formula; case; functional; remark; molecular adsorption energy (negative if bound) [eV]
pristine TiN(100); "MoCl5 adsorbed on a full inhibitor layer of benzoic acid (bound by PhCOOH → C7H5O2* + ½ H2; 5.6 per nm²), less one molecule per cell,, 1.78 nm² cell"; optB88-vdW//r2SCAN+rVV10; "not checked against measurements; the adsorbed precursor is ionized, so this holds only at about one per cell"; -1.85